r2SCAN+rVV10 predicts that NiIn2 in Fm-3m (+1% biaxial strain in the (001) plane) has a density of states within about 0.2 eV of the Fermi level of 0.428 states/eV per atom, a mean Fermi velocity of 10.04 10⁵ m/s, an energy relative to the unstrained cell of 2.072 meV/atom and a mean in-plane stress, positive in tension of 1.673 GPa. HSE06 gives Mg2ZnO3 in #139 (+2.4% strain applied along the [110] axis) a theoretical smallest direct gap of 5.051 eV. PBEsol predicts that In2Ga3N3As2 in #160 (remark: without LO-TO splitting) has a highest zone-center phonon of 616 cm-1. LDA predicts that AuPd5As in #123 has a theoretical band gap of 0.00 eV.